First-principles data

| crystal | space group | case | theory | remark | result |
|---|---|---|---|---|---|
| K4P3 | Cmcm | holes | HSE06 with spin–orbit coupling | - | absolute Seebeck coefficient S(T = 600 K) at doping level N = 1e+20 cm⁻³ 0 μV K⁻¹ |
| hafnium pentatelluride | Cmcm | p-type conduction | HSE06 with spin–orbit coupling | - | absolute Seebeck coefficient S(T = 600 K) at doping level N = 1e+19 cm⁻³ 2 μV K⁻¹ |
| C₈H₇CuO₂S | Pc | p-type conduction | HSE06 with spin–orbit coupling | - | absolute Seebeck coefficient S(T = 600 K) at doping level N = 1e+18 cm⁻³ 547 μV K⁻¹; absolute Seebeck coefficient S(T = 600 K) at doping level N = 1e+19 cm⁻³ 348 μV K⁻¹; absolute Seebeck coefficient S(T = 600 K) at doping level N = 1e+20 cm⁻³ 151 μV K⁻¹ |
| yttrium tungsten carbide (YWC₂) | Pnma | n-type carriers | HSE06 with spin–orbit coupling | - | absolute Seebeck coefficient S(T = 600 K) at doping level N = 1e+18 cm⁻³ 1 μV K⁻¹; absolute Seebeck coefficient S(T = 600 K) at doping level N = 1e+19 cm⁻³ 1 μV K⁻¹; absolute Seebeck coefficient S(T = 600 K) at doping level N = 1e+20 cm⁻³ 1 μV K⁻¹; absolute Seebeck coefficient S(T = 600 K) at doping level N = 1e+21 cm⁻³ 1 μV K⁻¹ |
| AuAsTeO6 | P-31c | holes | r²SCAN with spin–orbit coupling | The undoped crystal's own electrons and holes change the coefficient by 10 μV/K or more up to 10²¹ per cm³ at 300 K, up to 10²¹ at 600 K and up to 10²¹ at 900 K, and the second set's often at heavier doping and lower temperature too. Those values, of which some even have their sign reversed, hang on the overlap, and on giving electrons and holes the same relaxation time. r2SCAN can close a real gap | absolute Seebeck coefficient S(T = 600 K) at doping level N = 1e+18 cm⁻³ 10 μV K⁻¹; absolute Seebeck coefficient S(T = 600 K) at doping level N = 1e+19 cm⁻³ 11 μV K⁻¹; absolute Seebeck coefficient S(T = 600 K) at doping level N = 1e+20 cm⁻³ 18 μV K⁻¹ |
| Sc2Zr8O19 | P-4m2 | electrons | r²SCAN with spin–orbit coupling | - | absolute Seebeck coefficient S(T = 600 K) at doping level N = 1e+18 cm⁻³ -522 μV K⁻¹; absolute Seebeck coefficient S(T = 600 K) at doping level N = 1e+19 cm⁻³ -324 μV K⁻¹; absolute Seebeck coefficient S(T = 600 K) at doping level N = 1e+20 cm⁻³ -129 μV K⁻¹ |
| gold niobium telluride (Au₃NbTe₄) | P4̄3m | n-type carriers | HSE06 with spin–orbit coupling | - | absolute Seebeck coefficient S(T = 600 K) at doping level N = 1e+18 cm⁻³ -792 μV K⁻¹; absolute Seebeck coefficient S(T = 600 K) at doping level N = 1e+19 cm⁻³ -594 μV K⁻¹; absolute Seebeck coefficient S(T = 600 K) at doping level N = 1e+20 cm⁻³ -395 μV K⁻¹; absolute Seebeck coefficient S(T = 600 K) at doping level N = 1e+21 cm⁻³ -196 μV K⁻¹ |
| KLiYF5 | P21/c | electrons | r²SCAN with spin–orbit coupling | - | absolute Seebeck coefficient S(T = 600 K) at doping level N = 1e+21 cm⁻³ -24 μV K⁻¹ |
| CoInTeO6 | P312 | holes | HSE06 with spin–orbit coupling | - | absolute Seebeck coefficient S(T = 600 K) at doping level N = 1e+18 cm⁻³ 821 μV K⁻¹; absolute Seebeck coefficient S(T = 600 K) at doping level N = 1e+19 cm⁻³ 623 μV K⁻¹; absolute Seebeck coefficient S(T = 600 K) at doping level N = 1e+20 cm⁻³ 425 μV K⁻¹; absolute Seebeck coefficient S(T = 600 K) at doping level N = 1e+21 cm⁻³ 232 μV K⁻¹ |
| BiSb3Te3S3 | Cm | holes | HSE06 with spin–orbit coupling | - | absolute Seebeck coefficient S(T = 600 K) at doping level N = 1e+21 cm⁻³ 63 μV K⁻¹ |
| Heusler LiAg₂In | Fm3̄m | n-type carriers | HSE06 with spin–orbit coupling | - | absolute Seebeck coefficient S(T = 600 K) at doping level N = 1e+18 cm⁻³ 1 μV K⁻¹; absolute Seebeck coefficient S(T = 600 K) at doping level N = 1e+19 cm⁻³ 1 μV K⁻¹; absolute Seebeck coefficient S(T = 600 K) at doping level N = 1e+20 cm⁻³ 1 μV K⁻¹; absolute Seebeck coefficient S(T = 600 K) at doping level N = 1e+21 cm⁻³ 1 μV K⁻¹ |
| Sr-Ir-In compound SrIrIn₄ | Pmma | p-type conduction | r²SCAN with spin–orbit coupling | The undoped crystal's own electrons and holes change the coefficient by 10 μV/K or more up to 10²¹ per cm³ at 300 K, up to 10²¹ at 600 K and up to 10²¹ at 900 K, and the second set's often at heavier doping and lower temperature too. Those values hang on the overlap, and on giving electrons and holes the same relaxation time | absolute Seebeck coefficient S(T = 600 K) at doping level N = 1e+18 cm⁻³ 5 μV K⁻¹; absolute Seebeck coefficient S(T = 600 K) at doping level N = 1e+19 cm⁻³ 5 μV K⁻¹; absolute Seebeck coefficient S(T = 600 K) at doping level N = 1e+20 cm⁻³ 5 μV K⁻¹; absolute Seebeck coefficient S(T = 600 K) at doping level N = 1e+21 cm⁻³ 4 μV K⁻¹ |
| barium gallium antimonide (Ba₃Ga₂Sb₄) | C2/m | p-type conduction | r²SCAN with spin–orbit coupling | The undoped crystal's own electrons and holes change the coefficient by 10 μV/K or more up to 10²⁰ per cm³ at 300 K, up to 10²¹ at 600 K and up to 10²¹ at 900 K, and the second set's often at heavier doping and lower temperature too. Those values, of which some even have their sign reversed, hang on the overlap, and on giving electrons and holes the same relaxation time. r2SCAN can close a real gap. HSE06 gives these bands no gap | absolute Seebeck coefficient S(T = 600 K) at doping level N = 1e+20 cm⁻³ 8 μV K⁻¹ |
| zinc monosulfide | P3m1 | n-type carriers | HSE06 with spin–orbit coupling | - | absolute Seebeck coefficient S(T = 600 K) at doping level N = 1e+18 cm⁻³ -376 μV K⁻¹; absolute Seebeck coefficient S(T = 600 K) at doping level N = 1e+19 cm⁻³ -191 μV K⁻¹; absolute Seebeck coefficient S(T = 600 K) at doping level N = 1e+20 cm⁻³ -60 μV K⁻¹ |
| strontium copper scandium sulfide (SrCuScS₃) | Cmcm | p-type conduction | HSE06 with spin–orbit coupling | - | absolute Seebeck coefficient S(T = 600 K) at doping level N = 1e+18 cm⁻³ 615 μV K⁻¹; absolute Seebeck coefficient S(T = 600 K) at doping level N = 1e+19 cm⁻³ 418 μV K⁻¹; absolute Seebeck coefficient S(T = 600 K) at doping level N = 1e+20 cm⁻³ 237 μV K⁻¹; absolute Seebeck coefficient S(T = 600 K) at doping level N = 1e+21 cm⁻³ 100 μV K⁻¹ |
| AgCu₂SbSe₄ | I4̄2m | p-type conduction | HSE06 with spin–orbit coupling | - | absolute Seebeck coefficient S(T = 600 K) at doping level N = 1e+18 cm⁻³ 12 μV K⁻¹; absolute Seebeck coefficient S(T = 600 K) at doping level N = 1e+19 cm⁻³ 372 μV K⁻¹; absolute Seebeck coefficient S(T = 600 K) at doping level N = 1e+20 cm⁻³ 216 μV K⁻¹; absolute Seebeck coefficient S(T = 600 K) at doping level N = 1e+21 cm⁻³ 97 μV K⁻¹ |
| AgAuTeSe₃ | P2₁/m | p-type conduction | r²SCAN with spin–orbit coupling | The undoped crystal's own electrons and holes change the coefficient by 10 μV/K or more up to 10¹⁹ per cm³ at 300 K, up to 10²⁰ at 600 K and up to 10²⁰ at 900 K, and the second set's often at heavier doping and lower temperature too. Those values hang on the overlap, and on giving electrons and holes the same relaxation time. r2SCAN can close a real gap. HSE06 gives these bands a gap of 0.28 eV | absolute Seebeck coefficient S(T = 600 K) at doping level N = 1e+18 cm⁻³ 13 μV K⁻¹ |
| Bi₃AsTe₆ | R3m | p-type conduction | r²SCAN with spin–orbit coupling | The undoped crystal's own electrons and holes change the coefficient by 10 μV/K or more up to 10¹⁹ per cm³ at 300 K, up to 10²⁰ at 600 K and up to 10²⁰ at 900 K, and the second set's often at heavier doping and lower temperature too. Those values, of which some even have their sign reversed, hang on the gap, and on giving electrons and holes the same relaxation time. r2SCAN usually makes a gap too narrow. HSE06 gives these bands a gap of 0.07 eV | absolute Seebeck coefficient S(T = 600 K) at doping level N = 1e+18 cm⁻³ 13 μV K⁻¹; absolute Seebeck coefficient S(T = 600 K) at doping level N = 1e+19 cm⁻³ 62 μV K⁻¹; absolute Seebeck coefficient S(T = 600 K) at doping level N = 1e+21 cm⁻³ 64 μV K⁻¹ |
| thallium indium sulfide-III | P6₃/mmc | p-type conduction | r²SCAN with spin–orbit coupling | The undoped crystal's own electrons and holes change the coefficient by 10 μV/K or more up to 10¹⁸ per cm³ at 600 K and up to 10¹⁹ at 900 K, and the second set's often at heavier doping and lower temperature too. Those values hang on the gap, and on giving electrons and holes the same relaxation time. r2SCAN usually makes a gap too narrow. HSE06 gives these bands a gap of 0.82 eV | absolute Seebeck coefficient S(T = 600 K) at doping level N = 1e+21 cm⁻³ 56 μV K⁻¹ |
| BiRe2O6 | C2/c | electrons | HSE06 with spin–orbit coupling | - | absolute Seebeck coefficient S(T = 600 K) at doping level N = 1e+21 cm⁻³ -6 μV K⁻¹ |
| LuCOB | Cm | p-type conduction | HSE06 with spin–orbit coupling | - | absolute Seebeck coefficient S(T = 600 K) at doping level N = 1e+18 cm⁻³ 768 μV K⁻¹; absolute Seebeck coefficient S(T = 600 K) at doping level N = 1e+19 cm⁻³ 570 μV K⁻¹; absolute Seebeck coefficient S(T = 600 K) at doping level N = 1e+20 cm⁻³ 371 μV K⁻¹; absolute Seebeck coefficient S(T = 600 K) at doping level N = 1e+21 cm⁻³ 173 μV K⁻¹ |
| Nb₄AlC₃ MAX phase | - | p-type conduction | HSE06 with spin–orbit coupling | - | absolute Seebeck coefficient S(T = 600 K) at doping level N = 1e+18 cm⁻³ -27 μV K⁻¹; absolute Seebeck coefficient S(T = 600 K) at doping level N = 1e+19 cm⁻³ -27 μV K⁻¹; absolute Seebeck coefficient S(T = 600 K) at doping level N = 1e+20 cm⁻³ -27 μV K⁻¹; absolute Seebeck coefficient S(T = 600 K) at doping level N = 1e+21 cm⁻³ -25 μV K⁻¹ |
| tetradymite (Bi₂Te₂S) | R3̄m | p-type conduction | r²SCAN with spin–orbit coupling | The undoped crystal's own electrons and holes change the coefficient by 10 μV/K or more up to 10¹⁸ per cm³ at 300 K, up to 10¹⁹ at 600 K and up to 10²⁰ at 900 K, and the second set's often at heavier doping and lower temperature too. Those values, of which some even have their sign reversed, hang on the gap, and on giving electrons and holes the same relaxation time. r2SCAN usually makes a gap too narrow. HSE06 gives these bands a gap of 0.18 eV | absolute Seebeck coefficient S(T = 600 K) at doping level N = 1e+18 cm⁻³ -20 μV K⁻¹ |
| barium calcium gallium fluoride (BaCaGaF₇) | P2/c | p-type conduction | HSE06 with spin–orbit coupling | The holes are so heavy that they may hop rather than move in bands, which the calculation assumes | absolute Seebeck coefficient S(T = 600 K) at doping level N = 1e+18 cm⁻³ 782 μV K⁻¹; absolute Seebeck coefficient S(T = 600 K) at doping level N = 1e+19 cm⁻³ 583 μV K⁻¹; absolute Seebeck coefficient S(T = 600 K) at doping level N = 1e+20 cm⁻³ 384 μV K⁻¹; absolute Seebeck coefficient S(T = 600 K) at doping level N = 1e+21 cm⁻³ 183 μV K⁻¹ |